Simulation summary

Compound	Symmetry	Functional	Remark	Volume [Å³/atom]
H$_{6}$SeSBr$_{2}$	R3m, No. 160	r²SCAN+D3(BJ)	doubtful: it relaxed to a cell whose proportions differ from the given one's by over 8%	16